Computed values

According to PET-OMat-S (machine-learned potential), hexagonal Zn3Al [P6_3/mmc] has an elastic stiffness constant C44 of 10.31 GPa, a Poisson's ratio (Hill) of 0.402, a longitudinal sound speed in the polycrystalline material of 3.798 km/s, an aggregate shear-wave velocity VS of 1.540 km/s and a Debye temperature (elastic) of 207.4 K.

According to DFT (LDA), Ca2CuIn [P4/mmm] (remark: doubtful) has a mean magnitude of the group velocity on the Fermi surface of 4.573 10⁵ m/s.

At the DFT-PBEsol level, rhombohedral Ge2SiN4 [R3m] shows a theoretical energy band gap of 1.91 eV.

According to DD-r2SCANH, rock-salt SrS [Fm-3m] (+1.6% uniaxial strain along [111], other dimensions held) has a theoretical energy band gap of 4.17 eV. In experiments on unstrained SrS (Fm-3m), the band gap is 4.1 eV (298 K).

According to HSE06+D3, Hf2PtS6 [P-3m1] (-2% uniaxial strain along [11-20]) has a lowest optical phonon frequency at Γ (imaginary shown as negative) of 16.26 cm^-1.

According to DFT (r2SCAN), orthorhombic Mg4MnSe2Te3 [Imm2] (in the unit cell of Cd4MnSe2Te3) has a lowest optical phonon frequency at Γ (imaginary shown as negative) of 41.76 cm^-1.

According to DFT (LDA), LaNi4Ga [Cmmm] has a theoretical energy band gap of 0.00 eV.

At the rVV10 level, Sc3AsSe3Te3 [R3m] shows an atomic volume of 27.3 Å³ per atom.

According to HSE12s+SOC, hexagonal Hf2InN [P6_3/mmc] has a density of electronic states g(E) within roughly 0.2 eV on either side of the Fermi level of 0.330 states/eV per atom.

According to DFT-PBEsol, LaCoRh [Imma] (remark: not the ground state) has a density of electronic states g(E) within roughly 0.2 eV on either side of the Fermi level of 0.978 states/eV per atom, a spin polarisation near the Fermi level of -38.58 %, a polycrystalline shear modulus in the Voigt-Reuss-Hill approximation of 32.60 GPa, an isotropic Young's modulus in the Voigt–Reuss–Hill (VRH) scheme of 90.33 GPa, a maximum local spin moment of 0.692 μ_B and a Poisson's ratio (Hill) of 0.385.

According to DFT-PBEsol, Mo6CuAg [Pm-3] has a B0 of 248 GPa.

At the DFT (r2SCAN) level, monoclinic KY2NbO6 [C2/m] shows an atomic volume of 13.9 Å³ per atom.